Calculated properties

We ran r²SCAN on an In atom (bonded to 5 O; 3.26 Å from the defect) at interstitial H (charge -1; as H on metal; nearest metals In at 1.8 Å, In at 2.0 Å, In at 3.3 Å, Zn at 3.4 Å and Ga at 3.4 Å) in low-density amorphous InGaZnO<sub>4</sub> (5.53 g/cm³) (remark: such values missed their lab check, which had only other elements; a learned potential made the glass; usually not the lowest form at this charge) and found that its nuclear quadrupole interaction constant C_Q(¹¹⁵In) is 252 MHz and its EFG asymmetry parameter η is 0.50.